DFT results

When non-crystalline Y$_{24.4}$Hf$_{16.3}$O$_{39.8}$N$_{19.6}$ is calculated with r²SCAN+rVV10 (remark: a learned potential made the glass), the material density is 6.925 g/cm³, the E is 120 GPa, the mean cationic coordination number ⟨CN⟩ is 5.77, the average bond length d_avg is 2.233 angstrom and the ΔE_form is -3.07 eV/atom. We ran r²SCAN+rVV10 on amorphous Se₀.₆₆Ge₀.₂₅Si₀.₀₉ (remark: a learned potential made the glass) and found that its material density is 3.910 g/cm³, its E is 13.3 GPa, its CN_avg is 2.67, its average bond length d_avg is 2.357 angstrom and its ΔE_form is -0.256 eV/atom.